First-principles data

1. Li2PbWO6 (P4/m), keeping the Li2GeWO6 lattice: WC (remark: doubtful) hole effective mass (harmonic mean over directions) 1.238 m₀
2. BaCdOSe (Pm), on the lattice of BaHgOSe: r²SCAN theoretical electronic band gap 0.8 eV